Benchmark for Ca3Zn (Cmcm)

Density: calculated: r2SCAN meta-GGA 2.24 g/cm³; DFT (PBEsol) 2.35 g/cm³ | measured: 2.2 g/cm³ (Re3B type, X-ray density, X-ray diffraction)